{"formula": "ZrHf5N6", "sg": "P31m", "case": "neutral N vacancy defect, vs. pure elements, 36 atoms/cell", "xc": "DFT-r2SCAN", "remark": "doubtful: it includes the strain energy of another functional's geometry", "formation energy E_f [eV]": 3.68}